Compound	Symmetry	System	measured	Functional	Remark	Result
ordered AlSb0.25As0.75	P-43m, No. 215	-	-	DFT-PBE	-	CBM effective mass 0.13 m0
hexagonal tungsten disilicide(11-20)	P6_222, No. 180	5.3 Å slab	-	optB88-vdW	doubtful: it includes the strain energy of another functional's geometry	surface energy per unit area 2.14 J/m2
Ba2TiNbO6	P4/mmm	-	-	optB88-vdW	-	average DOS within approximately ±0.4 eV of the Fermi level 0.210 states/eV per atom
IrCo	P4/mmm, No. 123	-	-	PET-OMat-S (machine-learned potential)	doubtful: the cell and its end members may not have kept one structure	enthalpy of mixing ΔH_mix with respect to pure Fm-3m iridium and Fm-3m cobalt 24.98 meV atom⁻¹
AlGaSbAs	R3m, No. 160	neutral Al_i, vs. pure elements, 28 atoms/cell	-	DFT-r2SCAN	-	formation enthalpy 2.59 eV
RuWO4	Cmmm, No. 65	biaxial ε_∥ = -2% on (010) ≡ {110}_tet	-	DFT-PBE	-	average DOS within approximately ±0.4 eV of the Fermi level 0.453 states/eV per atom
CrMoC2	P-3m1, No. 164	neutral V_Cr, vs. pure elements, 36 atoms/cell	-	DFT-PBEsol	-	formation enthalpy 5.82 eV
cobalt(II) carbonate	R-3c, No. 167	In_Co, substituted fraction x = 1/8	-	DFT-r2SCAN	not the ground state	total spin magnetic moment of the cell 20 μB; maximum spin magnetic moment on a single atom 2.634 μB
C54-titanium disilicide(010)	-	4.1 Å slab	TiSi2 (Fddd): work function 4 eV	DFT-PBE	-	vacuum work function 4.40 eV
ZnHgCdSe3(11-20)	P3m1, No. 156	6.3 Å slab	-	DFT-HSE06	-	EA 3.93 eV
HfSiC2(11-20)	P3m1, No. 156	8.4 Å slab	-	DFT-PBEsol	-	calculated energy gap 1.24 eV
Ag4KCsCl4IBr	Pm, No. 6	-	-	PW91	-	CBM effective mass 0.46 m0